zinc-blende GaAs (F4̄3m), Co interstitial defect, charge +1, spin 1, about Td symmetry, nucleus: As with 4 Ga at 2.45 to 2.46 Å, 6.34 Å from the atom with the most spin, mean of 24 alike
functional: HSE
remark: the isotropic part lacks core polarization; in a test radical the isotropic part was over 25% off the all-electron value
isotropic ⁷⁵As hyperfine coupling a: 1.45 MHz
axial ⁷⁵As hyperfine coupling b (A∥ = a + 2b): 0.22 MHz